Relaxed structures from a DFT study of Cl on Te's site at the Te core of the 30° Shockley partial in ZnTe (F-43m)

They can include metastable forms and reference structures, such as a clean host or a free molecule. Learned potentials proposed many of the starting structures, and made any amorphous part.

The defect in the dipole's cell (ClTe287Zn288, charge +2, net moment 1 μB), relaxed in r2SCAN:
576
Lattice="23.1802 -21.2111 1.0321 21.8721 21.2111 -1.1864 0 0 17.2967" pbc="T T T"
Zn 14.388 10.985 -0.459
Zn 29.381 11.048 -0.516
Te 29.379 13.675 -0.469
Te 16.921 6.58 -0.398
Te 24.441 6.613 -0.351
Zn 19.421 7.469 -0.354
Zn 26.918 7.516 -0.409
Te 19.41 10.121 -0.383
Te 26.899 10.151 -0.425
Zn 21.907 11.013 -0.374
Te 14.419 13.653 -0.447
Zn 16.933 14.529 -0.366
Zn 24.423 14.56 -0.374
Zn 24.504 3.973 -0.27
Te 21.927 13.663 -0.348
Te 24.474 17.207 -0.296
Zn 19.514 18.089 -0.258
Te 27.233 -0.453 -0.059
Zn 22.208 0.436 -0.083
Zn 29.666 0.503 -0.076
Te 12.226 -0.593 -0.008
Zn 19.91 -3.1 0.109
Zn 27.431 -3.104 0.146
Te 17.435 -3.993 0.191
Te 32.585 -3.916 0.274
Te 15.01 -7.525 0.386
Zn 32.567 -6.61 0.367
Zn 12.43 -3.158 0.415
Zn 10 -6.679 0.611
Zn 35.126 -3.143 0.65
Te 9.972 -4.06 0.698
Te 40.175 -4.022 0.746
Zn 5.098 -3.102 0.841
Te 42.839 -0.463 0.909
Te 35.367 -0.454 0.952
Te 5.238 -0.449 0.967
Zn 40.373 0.449 0.962
Zn 2.767 0.465 1.031
Te 40.556 3.094 1.181
Zn 5.517 3.987 1.273
Zn 35.69 4.094 1.335
Te 35.674 6.705 1.411
Zn 8.107 7.469 1.442
Zn 33.171 0.728 1.541
Te 10.687 2.991 1.545
Te 33.18 3.287 1.599
Zn 30.649 7.577 1.616
Te 30.646 10.197 1.631
Zn 13.17 3.926 1.718
Te 13.152 6.584 1.66
Te 28.186 6.646 1.749
Te 15.653 10.122 1.716
Zn 25.65 11.033 1.746
Zn 28.147 14.57 1.709
Zn 28.219 4.015 1.821
Te 20.693 6.602 1.818
Zn 15.658 7.464 1.752
Zn 23.182 7.493 1.811
Te 23.161 10.138 1.787
Zn 18.157 11.003 1.775
Te 18.182 13.658 1.797
Te 25.658 13.675 1.779
Zn 20.686 14.548 1.819
Te 18.27 3.069 1.869
Te 25.772 3.085 1.902
Zn 20.761 3.956 1.898
Te 20.743 17.2 1.896
Zn 23.247 18.109 1.88
Te 15.97 -0.468 2.109
Te 23.486 -0.453 2.094
Te 30.965 -0.441 2.113
Zn 11.124 0.374 2.105
Zn 18.454 0.428 2.065
Zn 25.954 0.448 2.08
Te 26.169 -18.102 2.277
Zn 21.188 -17.211 2.309
Te 21.173 -3.978 2.279
Te 28.733 -3.966 2.333
Zn 16.158 -3.106 2.337
Zn 23.658 -3.097 2.262
Te 21.25 -14.567 2.39
Te 28.756 -14.571 2.385
Zn 23.753 -13.677 2.366
Te 23.773 -11.028 2.393
Zn 26.276 -10.15 2.405
Zn 18.784 -10.146 2.44
Te 18.753 -7.506 2.422
Te 26.269 -7.495 2.375
Zn 21.243 -6.624 2.365
Zn 28.774 -6.632 2.422
Zn 31.243 -3.118 2.384
Zn 16.307 -13.654 2.484
Te 31.303 -11.069 2.483
Te 16.29 -11.027 2.526
Te 13.705 -4.033 2.535
Zn 33.809 -10.19 2.597
Te 33.827 -7.509 2.552
Zn 13.749 -6.662 2.559
Zn 11.274 -10.157 2.693
Te 11.261 -7.532 2.748
Zn 36.348 -6.674 2.741
Te 36.402 -4.001 2.814
Zn 8.783 -3.101 2.904
Zn 38.94 -3.132 2.913
Te 6.299 -4.004 2.984
Te 8.838 -0.472 3.136
Te 39.106 -0.468 3.11
Zn 6.424 0.513 3.148
Zn 36.674 0.502 3.137
Zn 44.093 0.452 3.083
Te 1.512 -0.446 3.184
Te 6.766 3.131 3.442
Zn 39.357 4.013 3.36
Te 36.852 3.124 3.469
Zn 9.337 3.968 3.593
Te 9.346 6.621 3.638
Zn 34.424 7.571 3.595
Zn 31.883 4.124 3.782
Te 31.92 6.728 3.762
Zn 11.87 7.462 3.799
Te 11.883 10.134 3.751
Zn 29.387 11.063 3.807
Te 14.507 3.065 3.918
Te 16.934 6.603 3.931
Zn 26.923 7.522 3.916
Te 19.415 10.132 3.942
Te 26.906 10.159 3.9
Zn 14.394 11 3.869
Te 14.423 13.665 3.879
Te 29.39 13.693 3.852
Te 29.483 3.122 3.99
Zn 17.001 3.957 4.016
Te 24.448 6.617 3.975
Zn 19.432 7.484 3.973
Zn 21.911 11.021 3.951
Te 21.926 13.669 3.977
Zn 16.937 14.536 3.961
Zn 24.421 14.567 3.951
Te 24.466 17.214 4.03
Te 22.038 3.078 4.075
Zn 24.511 3.977 4.055
Zn 19.516 18.093 4.07
Te 19.741 -0.454 4.242
Zn 22.216 0.438 4.236
Zn 29.662 0.503 4.247
Te 27.228 -0.453 4.265
Zn 14.802 0.451 4.305
Zn 24.919 -17.207 4.442
Te 24.935 -3.974 4.441
Zn 19.902 -3.095 4.428
Te 12.366 -0.483 4.357
Te 22.409 -18.11 4.46
Te 24.995 -14.559 4.522
Zn 27.507 -13.679 4.546
Te 22.501 -7.5 4.531
Zn 24.998 -6.626 4.528
Te 17.425 -3.985 4.497
Zn 27.43 -3.103 4.469
Te 17.52 -14.561 4.634
Zn 20.021 -13.675 4.563
Te 20.026 -11.031 4.595
Te 27.536 -11.023 4.57
Zn 30.05 -10.161 4.631
Zn 22.524 -10.148 4.557
Te 30.059 -7.489 4.598
Zn 17.492 -6.627 4.583
Te 32.587 -3.913 4.598
Zn 15.038 -10.158 4.701
Te 15.013 -7.529 4.703
Zn 32.568 -6.608 4.69
Zn 12.454 -3.103 4.693
Te 12.537 -11.019 4.832
Zn 10.014 -6.652 4.932
Te 10.003 -4.024 5.021
Zn 35.129 -3.142 4.974
Te 40.178 -4.017 5.072
Zn 5.085 -3.084 5.161
Te 42.844 -0.46 5.24
Te 35.37 -0.452 5.276
Te 5.196 -0.43 5.296
Zn 40.377 0.449 5.289
Zn 10.106 0.407 5.409
Zn 2.737 0.469 5.369
Te 40.557 3.094 5.505
Zn 5.488 4.008 5.594
Zn 35.692 4.095 5.659
Te 35.676 6.705 5.735
Te 10.565 3.038 5.764
Zn 8.084 7.514 5.783
Zn 33.172 0.728 5.865
Te 33.182 3.287 5.924
Zn 30.649 7.579 5.939
Zn 13.131 3.858 6.016
Te 13.125 6.543 5.98
Te 15.644 10.109 6.041
Te 30.648 10.2 5.953
Zn 28.149 14.581 6.028
Zn 28.22 4.016 6.146
Te 20.701 6.609 6.143
Te 28.187 6.647 6.074
Zn 15.632 7.445 6.075
Zn 23.188 7.499 6.136
Te 23.165 10.143 6.111
Zn 18.15 10.996 6.101
Zn 25.654 11.039 6.069
Te 18.18 13.654 6.123
Te 25.662 13.681 6.101
Zn 20.684 14.547 6.146
Te 18.289 3.073 6.196
Te 25.772 3.085 6.229
Zn 20.772 3.965 6.225
Te 20.743 17.199 6.224
Zn 23.247 18.11 6.209
Te 23.48 -0.451 6.423
Te 30.966 -0.44 6.435
Zn 18.509 0.432 6.403
Zn 25.95 0.447 6.406
Te 16.055 -0.462 6.465
Te 26.147 -18.095 6.601
Zn 21.188 -17.21 6.635
Te 21.167 -3.975 6.6
Zn 23.653 -3.096 6.586
Te 21.252 -14.566 6.715
Te 28.745 -14.553 6.717
Zn 23.756 -13.677 6.691
Te 23.776 -11.027 6.717
Zn 26.28 -10.151 6.73
Te 18.749 -7.502 6.743
Te 26.27 -7.495 6.699
Zn 21.239 -6.622 6.689
Zn 28.775 -6.633 6.746
Te 28.733 -3.966 6.657
Zn 16.16 -3.105 6.653
Zn 31.243 -3.118 6.708
Zn 16.307 -13.647 6.812
Te 31.296 -11.035 6.816
Zn 18.783 -10.142 6.763
Te 13.709 -4.024 6.836
Te 16.286 -11.017 6.857
Zn 33.809 -10.177 6.926
Te 33.828 -7.499 6.879
Zn 13.76 -6.644 6.866
Zn 11.277 -10.155 7.011
Te 11.272 -7.531 7.061
Zn 36.35 -6.668 7.068
Te 36.404 -3.996 7.141
Zn 8.794 -3.097 7.215
Zn 38.942 -3.13 7.239
Te 6.305 -3.993 7.298
Te 39.109 -0.466 7.437
Zn 44.097 0.452 7.42
Te 8.835 -0.465 7.494
Te 1.516 -0.446 7.533
Zn 6.414 0.476 7.478
Zn 36.676 0.502 7.462
Zn 39.359 4.012 7.684
Te 6.727 3.113 7.757
Te 36.853 3.124 7.794
Zn 9.275 3.959 7.875
Zn 34.426 7.574 7.918
Te 9.333 6.616 7.955
Zn 31.884 4.126 8.105
Te 31.921 6.731 8.085
Zn 11.861 7.45 8.115
Te 11.88 10.125 8.074
Zn 29.386 11.059 8.129
Te 14.486 3.031 8.223
Te 16.925 6.591 8.25
Zn 26.922 7.522 8.241
Te 26.905 10.158 8.224
Zn 14.39 10.993 8.193
Te 14.421 13.66 8.205
Te 29.389 13.688 8.17
Te 29.485 3.122 8.314
Zn 16.976 3.941 8.322
Te 24.447 6.617 8.301
Zn 19.424 7.477 8.294
Te 19.412 10.127 8.266
Zn 21.91 11.018 8.275
Te 21.93 13.668 8.302
Zn 16.935 14.532 8.286
Zn 24.426 14.566 8.275
Te 22.038 3.077 8.404
Zn 24.51 3.977 8.383
Te 24.477 17.213 8.354
Zn 19.516 18.091 8.397
Te 12.407 -0.596 8.529
Te 19.747 -0.455 8.598
Te 27.23 -0.454 8.588
Zn 14.756 0.406 8.614
Zn 22.219 0.437 8.576
Zn 29.664 0.503 8.571
Te 22.407 -18.11 8.789
Zn 24.916 -17.205 8.773
Te 17.429 -3.99 8.819
Te 24.935 -3.975 8.763
Zn 19.906 -3.096 8.756
Zn 27.43 -3.105 8.794
Te 24.993 -14.558 8.852
Zn 20.024 -13.675 8.888
Zn 27.503 -13.677 8.882
Te 20.027 -11.031 8.918
Te 27.535 -11.021 8.902
Zn 22.525 -10.15 8.882
Te 22.502 -7.501 8.853
Te 30.057 -7.483 8.929
Zn 17.491 -6.63 8.909
Zn 24.999 -6.627 8.853
Te 32.586 -3.911 8.923
Te 17.523 -14.562 8.956
Zn 30.046 -10.152 8.97
Zn 15.032 -10.136 9.03
Te 15 -7.501 9.037
Zn 32.568 -6.605 9.018
Zn 12.479 -3.106 9.038
Te 12.538 -11.015 9.154
Zn 10.013 -6.671 9.24
Te 10.023 -4.05 9.319
Zn 35.128 -3.14 9.299
Te 40.178 -4.019 9.398
Zn 5.1 -3.088 9.484
Te 35.368 -0.451 9.599
Te 42.846 -0.462 9.573
Zn 10.324 0.445 9.608
Zn 40.379 0.449 9.618
Te 5.23 -0.436 9.661
Zn 2.764 0.465 9.714
Te 40.558 3.094 9.832
Zn 5.495 3.995 9.925
Te 10.569 3.062 10.039
Zn 35.692 4.096 9.983
Te 35.675 6.706 10.059
Zn 8.089 7.493 10.116
Zn 33.17 0.729 10.189
Te 33.181 3.288 10.247
Zn 13.118 3.861 10.3
Te 13.127 6.539 10.3
Zn 30.65 7.581 10.263
Te 30.649 10.202 10.276
Te 28.188 6.648 10.397
Zn 15.634 7.437 10.396
Te 15.644 10.101 10.365
Te 23.163 10.139 10.435
Zn 18.148 10.991 10.425
Zn 25.652 11.037 10.394
Te 18.18 13.649 10.448
Te 25.668 13.68 10.425
Zn 28.16 14.575 10.351
Te 18.265 3.059 10.513
Zn 20.755 3.954 10.548
Zn 28.222 4.017 10.471
Te 20.689 6.599 10.466
Zn 23.179 7.494 10.46
Zn 20.684 14.543 10.47
Te 20.748 17.196 10.548
Zn 23.254 18.104 10.532
Te 25.775 3.085 10.553
Zn 25.958 0.447 10.732
Te 16.012 -0.497 10.792
Te 23.492 -0.454 10.752
Te 30.965 -0.44 10.76
Zn 18.478 0.424 10.751
Te 26.153 -18.098 10.931
Te 21.172 -3.98 10.926
Zn 23.658 -3.098 10.911
Zn 21.19 -17.211 10.964
Te 21.252 -14.567 11.042
Te 28.747 -14.566 11.048
Zn 23.756 -13.678 11.022
Te 23.775 -11.028 11.045
Te 26.269 -7.496 11.026
Zn 21.242 -6.625 11.013
Te 28.732 -3.967 10.983
Zn 16.192 -3.129 10.988
Zn 31.242 -3.118 11.033
Zn 16.307 -13.65 11.132
Te 31.297 -11.052 11.145
Zn 26.279 -10.152 11.061
Zn 18.784 -10.145 11.086
Te 18.751 -7.506 11.067
Zn 28.774 -6.634 11.078
Te 16.288 -11.02 11.173
Te 33.826 -7.506 11.203
Zn 13.751 -6.636 11.221
Te 13.717 -3.996 11.192
Zn 11.28 -10.161 11.335
Zn 33.807 -10.186 11.25
Te 11.271 -7.535 11.38
Zn 36.348 -6.672 11.392
Te 36.401 -4 11.464
Zn 8.828 -3.141 11.503
Te 6.328 -3.995 11.62
Zn 38.939 -3.132 11.563
Te 9.016 -0.491 11.686
Te 39.103 -0.468 11.76
Zn 6.547 0.455 11.808
Zn 36.671 0.503 11.786
Zn 44.106 0.451 11.75
Te 1.529 -0.452 11.866
Zn 39.357 4.013 12.008
Te 6.769 3.095 12.081
Te 36.851 3.124 12.118
Zn 9.32 3.921 12.211
Zn 34.424 7.572 12.244
Te 9.348 6.582 12.287
Zn 31.883 4.125 12.429
Te 31.92 6.73 12.409
Zn 11.865 7.442 12.438
Te 11.88 10.116 12.398
Te 14.419 2.949 12.539
Te 26.909 10.161 12.547
Zn 14.389 10.988 12.516
Zn 29.392 11.067 12.453
Te 14.42 13.655 12.528
Te 29.403 13.699 12.497
Te 29.485 3.122 12.638
Zn 16.936 3.882 12.643
Te 16.9 6.544 12.573
Te 24.446 6.617 12.623
Zn 19.402 7.45 12.617
Zn 26.923 7.524 12.563
Te 19.402 10.107 12.59
Zn 21.9 11.007 12.598
Te 21.927 13.659 12.625
Zn 16.933 14.529 12.609
Zn 24.424 14.559 12.598
Te 22.035 3.075 12.724
Zn 24.508 3.976 12.704
Te 24.484 17.208 12.676
Zn 19.515 18.087 12.718
Te 19.752 -0.463 12.918
Te 27.232 -0.453 12.915
Zn 14.738 0.343 12.927
Zn 22.224 0.437 12.898
Zn 29.666 0.503 12.897
Te 22.415 -18.111 13.116
Zn 24.927 -17.212 13.105
Te 24.936 -3.975 13.089
Zn 19.914 -3.104 13.083
Zn 27.43 -3.103 13.119
Te 24.997 -14.564 13.181
Zn 20.02 -13.675 13.212
Zn 27.51 -13.688 13.214
Te 20.025 -11.032 13.243
Te 27.537 -11.031 13.229
Zn 22.523 -10.15 13.206
Te 22.501 -7.501 13.179
Zn 17.499 -6.64 13.236
Zn 24.998 -6.627 13.178
Te 17.439 -4 13.158
Te 32.584 -3.916 13.247
Te 17.52 -14.561 13.279
Zn 15.036 -10.157 13.349
Zn 30.051 -10.172 13.304
Te 30.058 -7.498 13.256
Zn 32.566 -6.611 13.342
Cl 12.507 -0.722 13.297
Te 15.012 -7.525 13.357
Zn 12.515 -3.186 13.389
Te 12.536 -11.017 13.482
Zn 10.037 -6.67 13.563
Te 10.042 -4.033 13.639
Zn 35.125 -3.143 13.622
Te 40.176 -4.022 13.721
Zn 5.112 -3.104 13.806
Te 35.366 -0.454 13.923
Te 42.837 -0.465 13.89
Zn 10.197 0.353 13.877
Zn 40.371 0.449 13.938
Te 5.301 -0.454 13.966
Zn 2.811 0.456 14.029
Te 40.557 3.093 14.155
Zn 5.532 3.971 14.258
Zn 35.691 4.095 14.308
Te 10.629 2.944 14.356
Te 35.674 6.706 14.384
Zn 33.17 0.729 14.515
Zn 8.114 7.447 14.464
Te 33.18 3.287 14.572
Te 13.125 6.523 14.621
Zn 30.649 7.578 14.587
Te 30.646 10.199 14.601
Zn 13.163 3.849 14.664
Te 28.186 6.646 14.721
Zn 15.633 7.429 14.72
Te 15.642 10.094 14.686
Zn 18.146 10.987 14.747
Zn 25.649 11.029 14.716
Te 25.66 13.671 14.749
Zn 28.152 14.559 14.679
Te 18.257 3.057 14.836
Zn 28.22 4.016 14.794
Te 20.686 6.595 14.787
Zn 23.177 7.489 14.781
Te 23.159 10.134 14.758
Te 18.178 13.646 14.77
Zn 20.683 14.54 14.792
Te 25.772 3.085 14.876
Zn 20.751 3.95 14.866
Te 20.747 17.194 14.869
Zn 23.252 18.101 14.851
Zn 18.463 0.424 15.045
Te 15.986 -0.5 15.104
Te 23.489 -0.454 15.076
Te 30.966 -0.441 15.085
Zn 25.956 0.448 15.056
Zn 23.66 -3.099 15.236
Te 26.181 -18.108 15.256
Zn 21.189 -17.212 15.286
Zn 23.752 -13.678 15.343
Te 26.269 -7.496 15.348
Zn 21.243 -6.626 15.339
Te 21.175 -3.981 15.255
Te 28.733 -3.967 15.306
Zn 16.182 -3.14 15.32
Te 21.249 -14.568 15.364
Te 28.762 -14.587 15.376
Te 23.773 -11.028 15.367
Zn 26.276 -10.151 15.381
Zn 18.783 -10.147 15.412
Te 18.753 -7.507 15.397
Zn 28.773 -6.633 15.397
Zn 31.243 -3.119 15.357
Zn 16.306 -13.652 15.457
Te 31.305 -11.086 15.476
Te 16.288 -11.024 15.5
Te 33.825 -7.513 15.527
Zn 13.754 -6.673 15.529
Te 13.723 -4.039 15.54
Zn 33.806 -10.193 15.574
Zn 11.275 -10.157 15.663
Te 11.262 -7.531 15.718
Zn 36.346 -6.675 15.715
Te 36.4 -4.002 15.787
Zn 8.802 -3.154 15.824
Zn 38.937 -3.133 15.885
Te 6.31 -4.015 15.95
Te 9.04 -0.564 16.013
Te 39.101 -0.469 16.083
Zn 36.669 0.502 16.109
Zn 44.101 0.452 16.057
Te 1.523 -0.453 16.159
Zn 6.561 0.435 16.157
Zn 39.356 4.011 16.331
Te 6.8 3.066 16.422
Te 36.85 3.123 16.442
Zn 9.387 3.773 16.578
Te 9.376 6.487 16.622
Zn 34.423 7.574 16.568
Te 31.92 6.73 16.733
Te 11.879 10.107 16.719
Zn 31.883 4.126 16.753
Zn 11.865 7.431 16.766
Te 14.467 3.033 16.891
Te 22.03 3.074 17.045
Te 29.484 3.122 16.962
Zn 16.973 3.928 16.978
Te 19.731 -0.459 17.225
Zn 14.678 0.402 17.214
Te 22.416 -18.112 17.435
Zn 24.928 -17.213 17.419
Te 24.938 -3.975 17.414
Te 24.995 -14.564 17.497
Zn 20.02 -13.676 17.536
Zn 27.505 -13.685 17.524
Te 27.536 -11.028 17.546
Zn 22.523 -10.15 17.53
Te 22.503 -7.502 17.504
Zn 24.999 -6.627 17.501
Te 17.52 -14.564 17.603
Te 20.025 -11.033 17.567
Zn 30.049 -10.164 17.612
Te 30.057 -7.493 17.574
Zn 17.494 -6.635 17.562
Zn 15.036 -10.156 17.676
Te 12.534 -11.015 17.806
